Computed values

a-InGaZnO$_4$ (cooling rate 270 K/ps), O atom (bonded to 1 In, 2 Ga and 1 Zn; 3.85 Å from the defect) at an O vacancy holding one H (charge +1; as H on metal; the missing O was bonded to 2 In, 1 Ga and 1 Zn; nearest metals In at 2.0 Å, Zn at 2.2 Å, In at 2.8 Å, Ga at 3.3 Å and Ga at 3.5 Å); r2SCAN meta-GGA (remark: not checked against measurements; a learned potential made the glass; includes a lasting rearrangement of the glass; without the cell's charged background, about 0.2 eV higher per unit of positive charge; with the core hole its sign may differ); initial-state O 1s binding energy relative to the average for oxygen in the defect-free film 0.47 eV; defect-induced initial-state shift in the O 1s binding energy of the same atom 0.18 eV
amorphous In-Ga-Zn-O (In:Ga:Zn = 1:3:2), O atom (bonded to 1 In and 2 Ga; 3.55 Å from the defect) at an O vacancy (charge +2; the missing O was bonded to 2 In and 1 Zn; nearest metals In at 2.2 Å, In at 2.5 Å, Zn at 2.7 Å, Ga at 3.4 Å and Ga at 3.5 Å); r2SCAN meta-GGA (remark: not checked against measurements; a learned potential made the glass; includes a lasting rearrangement of the glass; without the cell's charged background, about 0.2 eV higher per unit of positive charge; with the core hole its sign may differ); initial-state O 1s binding energy relative to the average for oxygen in the defect-free film 0.19 eV; defect-induced initial-state shift in the O 1s binding energy of the same atom 0.19 eV
a-Ga$_2$O$_3$, O atom (bonded to 3 Ga; 3.40 Å from the defect) at interstitial H (charge -1; as H on metal; nearest metals Ga at 1.5 Å, Ga at 2.9 Å, Ga at 2.9 Å, Ga at 3.0 Å and Ga at 3.3 Å); r2SCAN meta-GGA (remark: not checked against measurements; a learned potential made the glass; usually not the lowest form at this charge; without the cell's charged background, about 0.2 eV higher per unit of positive charge; with the core hole its sign may differ); initial-state O 1s binding energy relative to the average for oxygen in the defect-free film -0.31 eV; defect-induced initial-state shift in the O 1s binding energy of the same atom -0.30 eV
amorphous In-Ga-Zn oxide (In:Ga:Zn = 2:1:1), O atom (bonded to 1 In, 1 Ga and 1 Zn; 3.88 Å from the defect) at interstitial H (charge -1; as a hydroxyl; nearest metals In at 2.5 Å, In at 2.7 Å, Zn at 2.7 Å, In at 2.8 Å and Ga at 3.0 Å); r2SCAN meta-GGA (remark: not checked against measurements; a learned potential made the glass; metals trap two of the electrons, and in HSE06 such forms are almost never as stable as charge +1; includes a lasting rearrangement of the glass; without the cell's charged background, about 0.2 eV higher per unit of positive charge; with the core hole its sign may differ); initial-state O 1s binding energy relative to the average for oxygen in the defect-free film 0.33 eV; defect-induced initial-state shift in the O 1s binding energy of the same atom -0.06 eV